First-principles data

one-shot HSE06 on r²SCAN+rVV10 orbitals and geometries gives a t-ZrO2 (001) slab in vacuum (P42/nmc, 6 cation layers) (hkl in the 3.6 × 3.6 × 5.2 Å cell setting, 2 HCl/26 Å² adsorbed on each face) (remark: not checked against measurements; sensitive to the arrangement of H) an IP − IP_bare (each from the bulk valence band edge and averaged over both faces) of 1.11 eV.
one-shot HSE06 on r²SCAN+rVV10 orbitals and geometries gives a freestanding HfO2 membrane with (-111) faces and 5 cation layers, derived from the monoclinic P21/c polymorph (each surface carrying 6 added H2O per 44 Å²) (remark: not checked against measurements; some molecules are loosely bound and turn easily; sensitive to the arrangement of H) an IP − IP_bare (each from the bulk valence band edge and averaged over both faces) of -1.56 eV.